Within r²SCAN+rVV10, NaUBr₄ in C2/m, #12 is found to have an energy above hull of 75 meV/atom, a cohesive energy of 3.88 eV/atom, a density of 4.82 g/cm³ and a formation energy with spin-orbit coupling of -1.677 eV/atom.

H at an interstitial site (Hᵢ) in PdB₂O₄ in I4̄2d, #122 (in the growth that favours it most) was studied in r²SCAN with HSE06 band edges, where its formation energy with Fermi level in mid gap equals 1.40 eV.

Si substituting for Sb (Si_Sb) in Sr₂GaSbO₆ in I4/m, #87 was studied in r²SCAN with HSE06 band edges (remark: further charges may be stable), where its zero phonon line (electron capture at charge 0) equals 1.84 eV, its relaxation energy (electron capture at charge 0) equals 1.27 eV, its mean phonon energy (electron capture at charge 0) equals 56 meV, its lower bound on the Huang Rhys factor (electron capture at charge 0) equals 22.7 and its classical barrier to nonradiative capture (electron capture at charge 0) equals 0.06 eV.

Within r²SCAN+rVV10, GaSe₂ in P1, #1 is found to have an exfoliation energy without relaxing the layer of 19.0 meV/Å², a layer spacing in the crystal of 5.53 Å and a shortest contact between layers of 3.34 Å.

The (331) surface of Nd2Pt2O7 in Fd-3m (ending in O over 2 Pt (out of NdPt3), O and O, from the bulk band edges) was studied in r2SCAN (remark: 4f levels left out), where its ionization energy equals 5.6 eV.

The (110) face of B2 zirconium cobalt (top layer ZrCo, then ZrCo) was studied in r2SCAN, where its tensile surface stress averaged over directions equals 3.1 N/m.

H at an interstitial site (Hᵢ) in CdZnS₂ in Pmc2₁, #26 was studied in DD-RSH-CAM, where its transition level above valence band (+1/-1) equals 2.54 eV and its transition level below conduction band (+1/-1) equals 0.71 eV.

The (001) face of BeZnSi₂P₄ in I4̄, #82 (top layer a half layer of P, then BeSi, from the bulk band edges) was studied in r2SCAN, where its ionization energy equals 6.1 eV.